rhombohedral Co2Ni3Pt (R-3m) | DFT-r2SCAN | elastic constant (C11) 380 GPa | elastic constant (C12) 161 GPa | elastic constant (C13) 130 GPa | elastic constant (C33) 379 GPa | elastic constant (C44) 54.7 GPa | elastic constant (C14) -14.9 GPa
triclinic CaH4P2O8 (P-1) | DFT-r2SCAN | electron density of states mass 0.52 m_e | effective density of conduction states at 300 K 9.3e+18 per cm³ | distance to the next conduction band 1.60 eV | hole mass 7.7 m_e | hole density of states mass 11 m_e | effective density of valence states at 300 K 8.8e+20 per cm³
orthorhombic CsCoScTe3 (Cmcm) | r2SCAN+rVV10 | electron mass (along c) 0.69 m_e | electron mass (along a) 2.2 m_e | electron mass (along b) 42 m_e
tetragonal Rh4CuZnGa2 (P4/mmm) | DFT-r2SCAN | bulk modulus 212 GPa
trigonal Na2U(PO4)2 (P-3) | r2SCAN+U | mean electron mass 17.00 electron masses
monoclinic CuGeSiP3 (Cm) | DFT-r2SCAN | electrons per atom (filled shells, Cu 3d) 9.7 | band centre from the Fermi level (filled shells, Cu 3d) -3.62 eV | electrons per atom (filled shells, Ge 4s) 1.3 | band centre from the Fermi level (filled shells, Ge 4s) -10.83 eV | electrons per atom (filled shells, Ge 4p) 2.4 | electrons per atom (filled shells, Si 3p) 2.4
orthorhombic K5(AsO4)F2 (Amm2) | DFT-r2SCAN | distance to the next valence band 0.00 eV
monoclinic LiBaAlP2 (C2/m) | DFT-r2SCAN | mean Bader basin volume (Li) 3.3 Å³ | mean Bader basin volume (Ba) 27.6 Å³ | mean Bader basin volume (Al) 6.9 Å³ | mean Bader basin volume (P) 36.7 Å³
monoclinic Au5Zn2 (C2/c) | DFT-r2SCAN | unscreened plasma energy of free electrons 6.82 eV | least unscreened plasma energy over polarisations 5.99 eV | plasmonic quality −ε1/ε2 at 633 nm 2.6 | sunlight absorbed by an opaque piece 20 % | daylight through a 10 nm film 39 % | width of hyperbolic range 0.00 eV
BaCu2Se2 (I4/mmm) | DFT-r2SCAN | distance to the next valence band 0.00 eV
Rb3NiH5 (P4/mbm) | DFT-r2SCAN | electron density of states mass 3.3 m_e | effective density of conduction states at 300 K 1.5e+20 per cm³ | distance to the next conduction band 0.00 eV | hole mass 20 m_e | hole density of states mass 19 m_e | effective density of valence states at 300 K 2e+21 per cm³
triclinic C7H7Cl2CuN7 (P-1) | r2SCAN+rVV10 | other spins edge below the valence band top 0.31 eV | other spins edge above the conduction band bottom 2.06 eV